Formula, Space group, Theory, Result
Y2GeO5, P21/c, r2SCAN, r.m.s. amplitude of vibration of yttrium parallel to the a axis at 298 K 0.068 Å; rms displacement of Y along the b axis at 298 K 0.064 Å; √⟨u_c²⟩ of Y at 298 K 0.070 Å; r.m.s. amplitude of vibration of germanium parallel to the a axis at 298 K 0.065 Å; rms displacement of Ge along the b axis at 298 K 0.057 Å; √⟨u_c²⟩ of Ge at 298 K 0.069 Å
monoclinic MoTe₂O₇, "P2₁/c, monoclinic", r2SCAN, r.m.s. amplitude of vibration of oxygen parallel to the a axis at 298 K 0.123 Å; rms displacement of O along the b axis at 298 K 0.117 Å; √⟨u_c²⟩ of O at 298 K 0.116 Å
orthorhombic GaAlO₃, "Pna2₁, orthorhombic", r2SCAN, r.m.s. amplitude of vibration of gallium parallel to the a axis at 298 K 0.058 Å; rms displacement of Ga along the b axis at 298 K 0.059 Å; √⟨u_c²⟩ of Ga at 298 K 0.063 Å; r.m.s. amplitude of vibration of aluminum parallel to the a axis at 298 K 0.060 Å; rms displacement of Al along the b axis at 298 K 0.069 Å; √⟨u_c²⟩ of Al at 298 K 0.064 Å
orthorhombic BaLa₂Se₄, "Pnma, orthorhombic", r2SCAN+rVV10, r.m.s. amplitude of vibration of selenium parallel to the a axis at 298 K 0.104 Å; rms displacement of Se along the b axis at 298 K 0.098 Å; √⟨u_c²⟩ of Se at 298 K 0.102 Å